Simulation summary

PBEsol + Landauer transport gives Cu segregated to the Σ3 (112)[1-10] coherent twin STGB in body-centred cubic W (solute in place of W, solute density per area 2.71 nm⁻²) (remark: the same calculation in r2SCAN missed its lab check on pure metals' clean boundaries; may not be converged) a specific resistance added to the clean boundary's of 0.213 fΩ m², a specific resistance of 1.18 fΩ m², a mean electron reflection probability of 52.0 % and a Landauer conductance per area of 0.4419 ×10¹⁵ S/m². PBEsol + Landauer transport gives the Ni-doped Σ5 (001) twist grain boundary of fcc Cu (solute in place of Cu, solute density per area 3.13 nm⁻²) (remark: the same calculation in r2SCAN missed its lab check on pure metals' clean boundaries; the solute hardly binds there; the solute's site lies off the boundary plane; may not be converged) a specific resistance added to the clean boundary's of 0.039 fΩ m², a specific resistance of 0.199 fΩ m², a mean electron reflection probability of 18.1 % and a Landauer conductance per area of 0.9091 ×10¹⁵ S/m². LAK + Landauer transport gives NiSi (MnP-type) (101) twin GB with N interstitials (solute coverage 0.99 atoms/nm²) (remark: the same calculation in r2SCAN missed its lab check on pure metals' clean boundaries; a lower structure may exist; may not be converged) a specific resistance added to the clean boundary's of 0.75 fΩ m² and a specific resistance of 2.50 fΩ m². r2SCAN + Landauer transport predicts that bcc Mo asymmetric Σ75 (3 -4 0)/(2 -11 10) GB, 52.2° misorientation, with interstitial H (site 148 of 210, sorted from most to least stable with an ML potential, 0.67 solute atoms nm⁻²) (remark: this method missed its lab check on pure metals' clean boundaries) has a specific resistance added to the clean boundary's of 0.001 fΩ m², a specific resistance of 0.945 fΩ m², a mean electron reflection probability (incident from the (3 -4 0) grain) of 53.0 %, a mean electron reflection probability (incident from the (2 -11 10) grain) of 52.3 % and a Landauer conductance per area of 0.5573 ×10¹⁵ S/m².